Calculated properties

Ca2PdH4 in Pnma by HSEsol => magnetic moment 0.00 μ_B/atom
D024 ZrPt3 in P63/mmc by DFT-r2SCAN => magnetic moment 0.00 μ_B/atom
BaY2ZnO5 in Pnma by DFT-HSE06 => magnetic moment 0.00 μ_B/atom
SrZnSe2 in Pmn21 by r²SCAN+rVV10 => magnetic moment 0.00 μ_B/atom
Sc3InS6 in R3 by DFT-HSE06 => magnetic moment 0.00 μ_B/atom
tetragonal garnet CaGeO3 by r²SCANh => magnetic moment 0.00 μ_B/atom
MnFe4Ga in P3m1 by DFT-r2SCAN => magnetic moment 2.07 μ_B/atom
Ca2PbO4 in Pbam by DFT-r2SCAN => magnetic moment 0.00 μ_B/atom
InSb3S6 in Cmc21 by r²SCAN+rVV10 => magnetic moment 0.00 μ_B/atom
Zr3Cu2Zn in Fd-3m by DFT-r2SCAN => magnetic moment 0.00 μ_B/atom
Cs2Cd2S3 in C2/m by DFT-HSE06 => magnetic moment 0.00 μ_B/atom
coloradoite (HgTe) by DFT-PBEsol => magnetic moment 0.00 μ_B/atom